First-principles data

Within r²SCAN, Ti3Rh4Sn4 [No. 166] is found to have a total magnetic moment per atom of 0.0 μB per atom.

brownmillerite-type Sr2MnAlO5 was studied in HSE06, where its cell volume per atom equals 13 Å3/atom.

Within the learned potential PET-MAD, at its own relaxed structure and not DFT's, RhIn5 [No. 69] is found to have a volume after relaxation with a machine learning potential of 24.10 Å3/atom, a formation energy ΔEf with structures relaxed and evaluated by a machine-learned interatomic potential of -0.175 eV/atom and a ML-potential decomposition energy (negative if stable, all structures relaxed with the same potential) of 97 meV atom⁻¹.

Within r2SCAN+rVV10, Mg3Mn2Cr2Se7 [No. 12] is found to have a formation energy of -1.0 eV/atom.